| compound | system | functional | remark | result |
|---|---|---|---|---|
| Si–Si bond cleavage in the silicon cluster model SiH2(SiH3)-SiH3 by HF2⁻ in the presence of NH4⁺ in aqueous solution | 1 M pre-complexed etchant, +3 explicit H2O, associative route | DLPNO-CCSD(T)/CBS//B3LYP-D4 plus ωB97M-V/SMD solvation | this method missed its lab check | Gibbs free energy barrier at 25 °C (largest rise from the reactants or any preceding minimum) 108.9 kJ/mol; log10 of the Eyring rate constant per bond (s⁻¹) at 25 °C and 1 M preassociated etchant -6.3 |
| the aqueous cleavage of the Ge-Ge bond of GeH2(GeH3)-GeH3 (a cluster model of germanium) by acid hydrolysis with H3O⁺ | 3 further explicit waters, etchant at 1 mol/L, direct path with no adduct | ωB97M-V/SMD//B3LYP-D4 | this method missed its lab check; ωB97M-V's barriers for Ge and SiGe are far above those from measured etch rates | Gibbs free energy barrier at 25 °C (largest rise from the reactants or any preceding minimum) 192.7 kJ/mol; log10 of the Eyring rate constant per bond (s⁻¹) at 25 °C and 1 M etchant -21.0; per-bond log_10(k_TST/L mol⁻¹ s⁻¹) at 25 °C in the dilute limit -21.0 |
| aqueous cleavage of the Si-N bond of SiH-NH at a corner of the cage Si4(NH)6, whose other corners bear H (a cluster model of silicon nitride) by water | 3 further explicit waters, in pure water, a second alternative to the lowest path found, associative path | LC-ωPBE-D3(BJ)/SMD//B3LYP-D4 | this method missed its lab check; ωB97M-V's Si-N barriers are far below those from measured etch rates | Gibbs free energy barrier at 25 °C (largest rise from the reactants or any preceding minimum) 82.4 kJ/mol |
| the aqueous cleavage of the Si-N bond of Si(NHSiH3)2(OH)-NHSiH3 (a cluster model of silicon nitride) by acid hydrolysis with H3O⁺ | 3 further explicit waters, etchant at 1 mol/L, associative path | r2SCAN-D4/SMD//B3LYP-D4 | this method missed its lab check; ωB97M-V's Si-N barriers are far below those from measured etch rates | Gibbs free energy barrier at 25 °C (largest rise from the reactants or any preceding minimum) 52.3 kJ/mol; log10 of the Eyring rate constant per bond (s⁻¹) at 25 °C and 1 M etchant 3.6 |
| the aqueous cleavage of the Sc-N bond of Sc(OH)2(H2O)-NHSc(OH)2(H2O) (a cluster model of ScN) by acid hydrolysis with H3O⁺ | 3 further explicit waters, etchant at 1 mol/L, hydrolysis | ωB97M-V/C-PCM//B3LYP-D4 | this method missed its lab check; the metal has fewer neighbors than in many solids, so may react far more easily than its film; the metal may hold too few waters; ωB97M-V's barriers on metals are below measured ones; forms with a further bridge, which can be much lower, were left out | Gibbs free energy barrier at 25 °C (largest rise from the reactants or any preceding minimum) 68.2 kJ/mol; log10 of the Eyring rate constant per bond (s⁻¹) at 25 °C and 1 M etchant 0.9 |
| F⁻-induced scission of the Ge-H bond of GeH(GeH3)2-H (a Ge model cluster) in water | no further explicit waters, etchant at 1 mol/L, direct path with no adduct | DLPNO-CCSD(T)/CBS//B3LYP-D4 plus ωB97M-V/SMD solvation | this method missed its lab check; rough, as its top isn't a saddle; with so few waters the separated reactants lie too high, so the etchant seems too reactive; ωB97M-V's barriers for Ge and SiGe are far above those from measured etch rates | Gibbs free energy barrier at 25 °C (largest rise from the reactants or any preceding minimum) 122.2 kJ/mol; log10 of the Eyring rate constant per bond (s⁻¹) at 25 °C and 1 M etchant -8.6 |
| the aqueous cleavage of the Zr-N bond of Zr(OH)3-NHZr(OH)3 (a cluster model of the oxidised surface of a nitride of Zr) by H2O2 (keeping its O-O bond) | 3 further explicit waters, etchant at 1 mol/L, a path on which the metal first binds the new group | ωB97M-V/C-PCM//B3LYP-D4 | this method missed its lab check; the metal has fewer neighbors than in many solids, so may react far more easily than its film; the metal may hold too few waters; ωB97M-V's barriers on metals are below measured ones; forms with a further bridge, which can be much lower, were left out | Gibbs free energy barrier at 25 °C (largest rise from the reactants or any preceding minimum) 71.5 kJ/mol; log10 of the Eyring rate constant per bond (s⁻¹) at 25 °C and 1 M etchant 0.3 |
| OH⁻-mediated Sn–O bond scission in the SnO2 model cluster Sn(OH)3-OSn(OH)3 in water | extra explicit H2O: 3, etchant: 1 mol/L, reaction type: hydrolysis | r2SCAN-D4/SMD//B3LYP-D4 | this method missed its lab check; the metal has fewer neighbors than in many solids, so may react far more easily than its film; the metal may hold too few waters; ωB97M-V's barriers on metals are below measured ones; forms with a further bridge, which can be much lower, were left out | Gibbs free energy barrier at 25 °C (largest rise from the reactants or any preceding minimum) 40.8 kJ/mol; log10 of the Eyring rate constant per bond (s⁻¹) at 25 °C and 1 M etchant 5.7 |
| aqueous Si–Si hydrolysis of the silicon model cluster SiH2(SiH3)–SiH3 | alternative direct route with no adduct rather than the lowest route found, in neat water with 3 additional explicit waters | r2SCAN-D4/SMD//B3LYP-D4 | this method missed its lab check | Gibbs free energy barrier at 25 °C (largest rise from the reactants or any preceding minimum) 134.7 kJ/mol |
| H3PO4-assisted Si-N hydrolysis step in aqueous etching of SiCN (modeled by the Si(NH2)3-NHSi(CH3)3 cluster) | associative pathway, 3 additional explicit waters, etchant concentration 1 mol/L | LC-ωPBE-D3(BJ)/SMD//B3LYP-D4 | this method missed its lab check; the vibrations don't confirm a saddle; probably overstates the barrier, as another protonated group would leave first; ωB97M-V's Si-N barriers are far below those from measured etch rates | maximum Gibbs energy rise from the reactants or any on- or off-path minimum to a later transition state at 25 °C 93.0 kJ/mol; log10 of the Eyring rate constant per bond (s⁻¹) at 25 °C and 1 M etchant -3.5 |
| H3PO4-assisted Si-O hydrolysis step in aqueous etching of SiO2 (modeled by the Si(OH)3-OSiF3 cluster) | associative pathway, 3 additional explicit waters, etchant concentration 1 mol/L | ωB97M-V/C-PCM//B3LYP-D4 | this method missed its lab check | Gibbs free energy barrier at 25 °C (largest rise from the reactants or any preceding minimum) 86.4 kJ/mol; log10 of the Eyring rate constant per bond (s⁻¹) at 25 °C and 1 M etchant -2.3 |
| cleavage of the Si–H bond in the Si(SiH3)(OH)2–H cluster model of silicon by F⁻ in aqueous solution | associative pathway, 3 additional explicit waters, etchant concentration 1 mol/L | r2SCAN-D4/SMD//B3LYP-D4 | this method missed its lab check | Gibbs free energy barrier at 25 °C (largest rise from the reactants or any preceding minimum) 52.5 kJ/mol; log10 of the Eyring rate constant per bond (s⁻¹) at 25 °C and 1 M etchant 3.6 |